| crystal | space group | theory | result |
|---|---|---|---|
| C16H14N2O4S | No. 2 | r2SCAN+rVV10 | electrons per atom (filled shells, C 2p) 2.7; band centre from the valence band top (filled shells, C 2p) -5.00 eV; electrons per atom (filled shells, H 1s) 0.7; band centre from the valence band top (filled shells, H 1s) -5.88 eV; electrons per atom (filled shells, O 2p) 4.7; band centre from the valence band top (filled shells, O 2p) -3.86 eV |
| W2Ru3Ga | P4/mmm | r2SCAN meta-GGA | electrons per atom (filled shells, Ga 4p) 2.2; band centre from the Fermi level (filled shells, Ga 4p) -4.18 eV |
| La2Au4Ga3Sn | No. 115 | r2SCAN meta-GGA | electrons per atom (filled shells, Sn 5p) 2.8; band centre from the Fermi level (filled shells, Sn 5p) -3.48 eV |
| CaAuZn | No. 44 | r2SCAN meta-GGA | electrons per atom (filled shells, Au 5d) 9.8; band centre from the Fermi level (filled shells, Au 5d) -4.83 eV; electrons per atom (filled shells, Zn 3d) 10; band centre from the Fermi level (filled shells, Zn 3d) -7.52 eV |
| BiPdCl6 | No. 12 | r2SCAN+rVV10 | electrons per atom (filled shells, Bi 6s) 2.0; band centre from the valence band top (filled shells, Bi 6s) -9.94 eV; electrons per atom (filled shells, Bi 6p) 1.8; electrons per atom (filled shells, Pd 4d) 8.5; band centre from the valence band top (filled shells, Pd 4d) -3.57 eV; electrons per atom (filled shells, Cl 3p) 5.4 |
| BaCu4SbAs2 | No. 123 | r2SCAN meta-GGA | electrons per atom (filled shells, Sb 5p) 3.9; band centre from the Fermi level (filled shells, Sb 5p) -3.68 eV; electrons per atom (filled shells, As 4s) 1.7; band centre from the Fermi level (filled shells, As 4s) -11.02 eV; electrons per atom (filled shells, As 4p) 4.4; band centre from the Fermi level (filled shells, As 4p) -2.95 eV |
| C11H15N5O3S | No. 4 | r2SCAN+rVV10 | electrons per atom (filled shells, N 2p) 3.5; band centre from the valence band top (filled shells, N 2p) -4.57 eV; electrons per atom (filled shells, S 3p) 3.8; band centre from the valence band top (filled shells, S 3p) -2.58 eV |
| Pu3MgAu4 | No. 47 | r2SCAN meta-GGA | electrons per atom (filled shells, Pu 6d) 2.4; band centre from the Fermi level (filled shells, Pu 6d) -2.85 eV; electrons per atom (filled shells, Pu 5f) 5.5; band centre from the Fermi level (filled shells, Pu 5f) -0.91 eV; electrons per atom (filled shells, Au 5d) 9.6; band centre from the Fermi level (filled shells, Au 5d) -4.99 eV |
| Ca2Au3GaGe4 | No. 115 | r2SCAN meta-GGA | electrons per atom (filled shells, Ge 4s) 1.6; band centre from the Fermi level (filled shells, Ge 4s) -8.71 eV; electrons per atom (filled shells, Ge 4p) 3.2; band centre from the Fermi level (filled shells, Ge 4p) -3.57 eV |
| MgRhPuO6 | No. 163 | r2SCAN+U | electrons per atom (filled shells, O 2p) 4.7; band centre from the valence band top (filled shells, O 2p) -3.49 eV |
| K3Sc(PO4)2 | P-3 | r2SCAN meta-GGA | electrons per atom (filled shells, O 2p) 5.1; band centre from the valence band top (filled shells, O 2p) -2.43 eV |
| Y6ScTe8 | No. 225 | r2SCAN+rVV10 | electrons per atom (filled shells, Y 4d) 2.2; electrons per atom (filled shells, Sc 3d) 1.8; band centre from the Fermi level (filled shells, Sc 3d) -2.71 eV; electrons per atom (filled shells, Te 5s) 1.7; band centre from the Fermi level (filled shells, Te 5s) -12.59 eV; electrons per atom (filled shells, Te 5p) 4.6 |
| BaCuSb2 | No. 129 | r2SCAN+rVV10 | electrons per atom (filled shells, Sb 5p) 4.0; band centre from the Fermi level (filled shells, Sb 5p) -2.27 eV |
| ScZr2Ni4Ge2Si2 | No. 71 | r2SCAN meta-GGA | electrons per atom (filled shells, Sc 3d) 2.0; band centre from the Fermi level (filled shells, Sc 3d) -2.17 eV; electrons per atom (filled shells, Zr 4d) 3.1; band centre from the Fermi level (filled shells, Zr 4d) -2.87 eV; electrons per atom (filled shells, Ni 3d) 8.9; band centre from the Fermi level (filled shells, Ni 3d) -2.36 eV |
| Sr2GaTeSe5 | Cmc21 | r2SCAN+rVV10 | electrons per atom (filled shells, Ga 4s) 1.1; band centre from the Fermi level (filled shells, Ga 4s) -8.01 eV; electrons per atom (filled shells, Ga 4p) 1.8; electrons per atom (filled shells, Te 5s) 1.9; band centre from the Fermi level (filled shells, Te 5s) -12.18 eV; electrons per atom (filled shells, Te 5p) 3.4 |
| C7H11NO7 | P21 | r2SCAN+rVV10 | electrons per atom (filled shells, C 2p) 2.4; band centre from the valence band top (filled shells, C 2p) -4.93 eV; electrons per atom (filled shells, H 1s) 0.6; band centre from the valence band top (filled shells, H 1s) -5.81 eV; electrons per atom (filled shells, O 2p) 4.7; band centre from the valence band top (filled shells, O 2p) -3.01 eV |
| PbMnPtO6 | No. 163 | r2SCAN meta-GGA | electrons per atom (filled shells, Pb 6s) 1.1; band centre from the valence band top (filled shells, Pb 6s) -7.59 eV; electrons per atom (filled shells, Pb 6p) 0.8; band centre from the valence band top (filled shells, Pb 6p) -4.82 eV; electrons per atom (filled shells, Mn 3d) 4.8; band centre from the valence band top (filled shells, Mn 3d) -3.72 eV |
| Pb(AsF6)F | P-1 | r2SCAN+rVV10 | electrons per atom (filled shells, Pb 6s) 1.9; band centre from the valence band top (filled shells, Pb 6s) -3.74 eV; electrons per atom (filled shells, Pb 6p) 0.6; band centre from the valence band top (filled shells, Pb 6p) -2.82 eV; electrons per atom (filled shells, As 4s) 0.6; band centre from the valence band top (filled shells, As 4s) -9.67 eV |
| P4S10 | No. 2 | r2SCAN+rVV10 | electrons per atom (filled shells, P 3p) 2.8; electrons per atom (filled shells, S 3p) 4.4; band centre from the valence band top (filled shells, S 3p) -2.60 eV |
| KAsSe2 | No. 9 | r2SCAN+rVV10 | electrons per atom (filled shells, K 3p) 6.0; band centre from the valence band top (filled shells, K 3p) -13.01 eV; electrons per atom (filled shells, As 4s) 1.8; band centre from the valence band top (filled shells, As 4s) -10.34 eV; electrons per atom (filled shells, As 4p) 2.9; electrons per atom (filled shells, Se 4p) 4.6 |
| C19H17NS | No. 2 | r2SCAN+rVV10 | electrons per atom (filled shells, C 2p) 2.9; band centre from the valence band top (filled shells, C 2p) -4.57 eV; electrons per atom (filled shells, H 1s) 0.7; band centre from the valence band top (filled shells, H 1s) -5.82 eV; electrons per atom (filled shells, N 2p) 4.1; band centre from the valence band top (filled shells, N 2p) -4.66 eV |
| NiCuBi2 | P-3m1 | r2SCAN meta-GGA | electrons per atom (filled shells, Ni 3d) 9.0; band centre from the Fermi level (filled shells, Ni 3d) -1.80 eV; electrons per atom (filled shells, Cu 3d) 9.8; band centre from the Fermi level (filled shells, Cu 3d) -3.11 eV; electrons per atom (filled shells, Bi 6s) 1.9; band centre from the Fermi level (filled shells, Bi 6s) -11.10 eV |
| Sr6Mn3RuO14 | No. 38 | r2SCAN+U | electrons per atom (filled shells, Mn 3d) 4.8; band centre from the Fermi level (filled shells, Mn 3d) -4.57 eV; electrons per atom (filled shells, Ru 4d) 5.6; band centre from the Fermi level (filled shells, Ru 4d) -5.16 eV; electrons per atom (filled shells, O 2p) 5.1; band centre from the Fermi level (filled shells, O 2p) -3.26 eV |
| Cs2NiIrO6 | No. 164 | r2SCAN+U | electrons per atom (filled shells, O 2p) 4.8; band centre from the valence band top (filled shells, O 2p) -2.75 eV |